DFT results

With r2SCAN+rVV10, we obtain for Ga2Sb2Te5 in #164 a net spin moment of 0.00 μB/atom.

Calculations on TlLaIn4I8 in #82 with r2SCAN+rVV10 yield a net spin moment of 0.00 μB/atom.

Calculations on Sr3Bi2Br2 in #129 with r2SCAN+rVV10 yield a net spin moment of 0.00 μB/atom.

With r2SCAN+rVV10, we obtain for Ba3TeO6 in #88 a net spin moment of 0.00 μB/atom.

Calculations on diaspore-type GaO(OH) with r2SCAN yield a net spin moment of 0.00 μB/atom.

Calculations on PrRe4Si2 in #65 with r2SCAN (remark: 4f moments left out) yield a net spin moment of 0.00 μB/atom.

With r2SCAN, we obtain for Cd4In6Sb12Te in #217 a net spin moment of 0.00 μB/atom.

Calculations on AgAu4I5 in #20 with HSEsol yield a net spin moment of 0.00 μB/atom.

Calculations on Li3Y13O10N6 in R3m with r2SCAN yield a net spin moment of 0.00 μB/atom.

With r2SCAN, we obtain for W4FeB4 in #12 (remark: the magnetic order is undecided) a net spin moment of 0.17 μB/atom.

Calculations on ZnB2Se4 in #50 with r2SCAN+rVV10 yield a net spin moment of 0.00 μB/atom.

Calculations on Ga2Al5 in C2/m with r2SCAN yield a net spin moment of 0.00 μB/atom.

With r2SCAN+rVV10, we obtain for HgZn2 in #227 a net spin moment of 0.00 μB/atom.

Calculations on layered perovskite Nd2Ti2O7 with r2SCAN+U (remark: 4f moments left out) yield a net spin moment of 0.00 μB/atom.

Calculations on Ba5Rh2Pd2Ge4H5F in I-4m2 with r2SCAN yield a net spin moment of 0.00 μB/atom.

Calculations on Pd2TiO6 in #58 with r2SCAN yield a net spin moment of 0.00 μB/atom.

Calculations on Zr2Nb2CN3 in #99 with r2SCAN yield a net spin moment of 0.00 μB/atom.

With r2SCAN, we obtain for Lu3Mg3Pt4Bi5 in #119 a net spin moment of 0.00 μB/atom.

Calculations on AlMoO3 in #194 with r2SCAN+U yield a net spin moment of 0.00 μB/atom.

With r2SCAN, we obtain for Al2Zr5N7 in #156 a net spin moment of 0.00 μB/atom.

With r2SCAN, we obtain for Cu6GeSi in #225 a net spin moment of 0.00 μB/atom.

Calculations on Zn2GeSe4 in #121 with r2SCAN yield a net spin moment of 0.00 μB/atom.

With PBE0, we obtain for HfTiO4 in I41md a net spin moment of 0.00 μB/atom.

With r2SCAN, we obtain for Pt7Si4 in P-43m a net spin moment of 0.00 μB/atom.

Calculations on Mn2Fe2PS3 in #38 with r2SCAN yield a net spin moment of 0.00 μB/atom.

Calculations on ThOs2P2 in #62 with r2SCAN yield a net spin moment of 0.00 μB/atom.

With HSE06, we obtain for Cs3RbPb2Si2 in P1 a net spin moment of 0.00 μB/atom.

With r2SCAN, we obtain for Fe3Pd in #223 a net spin moment of 2.29 μB/atom.

Calculations on Nb2FeCo3Sb3 in Imm2 with r2SCAN yield a net spin moment of 0.00 μB/atom.

Calculations on MgPt5Si in #123 with r2SCAN yield a net spin moment of 0.00 μB/atom.

Calculations on Sr8Zr2Ta19Fe14Co7Sn5Sb16S8 in #44 with r2SCAN yield a net spin moment of 0.00 μB/atom.

With HSE06+D3, we obtain for GaSiSbTe in R3m a net spin moment of 0.00 μB/atom.